Calculated properties

a mean-field microkinetic model on rev-vdW-DF2 (worse than guessing on published processes) predicts that thermal-mode ALD of NbSi2, step 1 Nb(CH3O)5, step 2 SiH4, step 3 H2, on the Si-terminated NbSi2(10-12) growth surface (doses: 10 Pa for 2 s then 100 Pa for 10 s then 100 Pa for 10 s, with 5 s purges) (remark: this model missed its lab check; growth from the precursor alone may be false; the model has no sink for the precursor's carbon, so any that stays limits growth; saturation is unsure, as dense layers rebuild the surface; no growth of NbSi2, with solid SiC favoured; that may be false, as this functional puts deposition too far uphill; not yet steady) has a net GPC (Nb, 200 °C) of 0.00 atoms/nm² and a net GPC (Si, 200 °C) of 0.0089 atoms/nm².